[r2SCAN meta-GGA] SrCO3 (space group Imm2), neutral O vacancy (4-fold site), 30-atom cell, from the pure elements: formation energy = 4.78 eV
[DFT (PBEsol)] AgIn4Ni (space group P4/mmm): volume = 20.1 Å³ per atom
[r2SCAN meta-GGA] BeNaP (space group P-6m2) (remark: doubtful): hole mass (harmonic mean over directions) = 0.609 m_e
[r2SCAN meta-GGA] Ba5O14V5 (space group P-3m1), Hf(V) (site 2 of 3), 1 in 5 (remark: doubtful): substitution energy = -1.82 eV
[DFT (PBEsol)] PdTeSe (space group P21/m): density of states within about 0.2 eV of the Fermi level = 0.478 states/eV per atom
[PBEsol+DMFT] Rh4Ta (space group I4/mmm): largest lasting moment of a d shell in the paramagnet = 0.149 μB, largest instantaneous moment of a d shell = 1.310 μB, mass enhancement of the quasiparticles = 1.191
[HSE06 hybrid DFT] ordered K1.5Na1.5Bi (11-20) (space group P3m1), 11.3 Å film: surface energy = 0.27 J/m²
[r2SCAN+D3(BJ)-ATM] In2O8SnTe (010) (space group Cmmm), 10.5 Å film: surface energy = 0.80 J/m²
[r2SCAN meta-GGA] ordered Cd0.25Zn0.75S0.5Te0.5 (space group P3m1), As(Te) (site 1 of 2), 1 in 8 (remark: doubtful: the moment doesn't fit the electron count, so bands are partly filled on this k-mesh): computed widest gap near the Fermi level = 0.640 eV, computed gap between filled and empty levels = 0.000 eV
[vdW-DF3-opt2] MgN6Ti5 (space group C2/m), W(Ti) (site 3 of 3), 1 in 15 (remark: doubtful: it includes the strain energy of another functional's geometry): substitution energy = 3.17 eV
[optB88-vdW] Heusler InPd2Sc, Au(Pd), 1 in 16 (remark: doubtful: it includes the strain energy of another functional's geometry): substitution energy = 0.41 eV
[HISS+SOC] PbSe2 (100) (space group I4/mcm), 12.8 Å film (remark: doubtful: it includes the strain energy of another functional's geometry): surface energy = 0.34 J/m²